Calculations on RhNiP (F-43m) (on the lattice of CuNiP) with WC yield a calculated electronic band gap of 0.0 eV.

With HSE06 hybrid DFT, we obtain for HfCaNa2Te4 (P2/m, No. 10) a calculated electronic band gap of 0.9 eV.

Calculations on CuNiMg2 (P4/mmm, No. 123) with DFT-LDA yield a D(E) averaged from about 0.2 eV below to about 0.2 eV above E_F of 0.457 states/eV per atom and a ⟨v_F⟩ of 6.436 10⁵ m/s.

With r2SCAN meta-GGA, we obtain for TaBa2O4 (I4/mmm, No. 139) (at a pressure of 4 GPa) a frequency of the lowest Γ-point optical mode (negative values denote imaginary frequencies) of 97.93 cm^-1.

Calculations on AuNb (Pmma, No. 51) with DFT (PBEsol) yield a Hill-averaged Poisson ratio of 0.354, an isotropic aggregate V_P of 4.521 km s⁻¹, an isotropic aggregate V_S of 2.151 km s⁻¹ and a Debye temperature derived from elastic moduli of 280.8 K.

Calculations on LaAuSb2 (P4/nmm) with r2SCAN+rVV10 yield a D(E) averaged from about 0.2 eV below to about 0.2 eV above E_F of 0.248 states/eV per atom.

Calculations on zinc-blende ZnS (F-43m, No. 216) (under biaxial strain of +2% in the (110) plane) with r2SCAN meta-GGA yield a strain-induced change in total energy of 6.898 meV/atom and an average in-plane stress (σ_xx + σ_yy)/2 (tensile > 0) of 2.933 GPa.

With r2SCAN meta-GGA, we obtain for Ca2Ge3O8 (C2/m, No. 12) a V/N of 12 A^3/atom.